DFT results

1. Mg3CdTe4 (space group P-43m), vanadium (V, which isn't a vacancy) on Mg's site, an ordered alloy: r2SCAN+rVV10 Bader charge of the V atom (defect charge +1) 1.26 e, Bader charge of the V atom (defect charge 0) 1.12 e